Calculated properties

At the r2SCAN level, the (01-12) surface of Co2Al (P-3m1) shows a workfunction of 4.86 eV.

At the r2SCAN level, the (150) surface of HfZrCuSi4 (Cmcm) shows a workfunction of 4.59 eV.

At the r2SCAN level, the (100) surface of LaAg2Al2 (P4/nmm) shows a workfunction of 3.83 eV.

According to r2SCAN, the (101) surface of Co2Si-type Ni2Ge (no spin) has a workfunction of 4.84 eV.

At the r2SCAN+rVV10 level, the (210) surface of Ta3Ga2N (P4132) shows a workfunction of 4.18 eV.

According to r2SCAN+rVV10, the (112) surface of NbIr (P4/mmm) has a workfunction of 3.96 eV.

According to r2SCAN, the (010) surface of Cu2GeSe2S (Imm2) has a workfunction of 4.95 eV.

According to r2SCAN, the (001) surface of U2NiC3 (Pnma) has a workfunction of 2.44 eV.

At the r2SCAN+rVV10 level, the (101) surface of ScRhGe (Pnma) shows a workfunction of 3.58 eV.

At the r2SCAN level, the (10-10) surface of ZrSb (P63/mmc) shows a workfunction of 4.15 eV.

According to r2SCAN, the (111) surface of Ni21Pb2P6 (Fm-3m) (no spin) has a workfunction of 4.56 eV.

At the r2SCAN level, the (221) surface of L12 Pt3In (Pm-3m) shows a workfunction of 4.79 eV.

At the r2SCAN+rVV10 level, the (100) surface of Mg3Ni2Al9 (Immm) (no spin) shows a workfunction of 4.24 eV.

According to r2SCAN, the (301) surface of Mg2MnPd6 (P42/mnm) has a workfunction of 4.45 eV.

At the r2SCAN level, the (10-1) surface of ScTi4N6 (C2/m) shows a workfunction of 3.27 eV.

According to r2SCAN, the (101) surface of CoPd (P4/mmm) has a workfunction of 4.76 eV.

According to r2SCAN, the (111) surface of TiW (Fd-3m) has a workfunction of 3.52 eV.

At the r2SCAN+rVV10 level, the (20-1) surface of TiNb2Te6 (C2/m) shows a workfunction of 4.94 eV.

At the r2SCAN level, the (0001) surface of D019 Zr3Al shows a workfunction of 4.03 eV.

At the r2SCAN level, the (123) surface of Er3Rh3Ga8 (Immm) shows a workfunction of 4.23 eV.

According to r2SCAN, the (01-12) surface of Ni2Al (P-3m1) (no spin) has a workfunction of 4.83 eV.

According to r2SCAN, the (101) surface of Zr2TiC2 (C2/m) has a workfunction of 3.38 eV.

According to r2SCAN+rVV10, the (20-1) surface of CsGaP (C2/m) has a workfunction of 1.74 eV.

At the r2SCAN level, the (311) surface of TiVRe2 (Fm-3m) shows a workfunction of 4.02 eV.

According to r2SCAN, the (001) surface of LaMn2P2 (I4/mmm) has a workfunction of 2.36 eV.

According to r2SCAN, the (103) surface of MoSi2-type HfPd2 has a workfunction of 4.16 eV.

According to r2SCAN+rVV10, the (001) surface of LiPdSn4 (I4/mcm) has a workfunction of 3.37 eV.

At the r2SCAN level, the (100) surface of TmRuZn (Pnma) shows a workfunction of 3.29 eV.

According to r2SCAN, the (310) surface of Fe8Co2Ga (C2/m) has a workfunction of 4.06 eV.

According to r2SCAN, the (001) surface of Hf4BN2 (Cmcm) has a workfunction of 3.67 eV.

According to r2SCAN, the (100) surface of Ba2GaSnN (P21/m) has a workfunction of 1.76 eV.

According to RPBE, the (11-1) surface of Pd16B3 (C2/c) has a workfunction of 4.68 eV.